| Formula | Symmetry | Theory | Calculated bandgap [eV] |
|---|---|---|---|
| Fe4Rh | I4/m | r2SCAN | 0.00 |
| YCoTiI7 | P-1 | r²SCAN+U+rVV10 | 0.99 |
| Zn2Fe7O12 | Imm2 | r²SCAN+U | 0.25 |
| CaCd2Cl6 | Pnnm | HSE06 | 4.71 |